Simulation summary

## Ni2Al [Fd-3m, no. 227]
HSE06 hybrid DFT results
remark: without LO-TO splitting
maximum zone-center phonon frequency (no LO-TO splitting): 434 cm^-1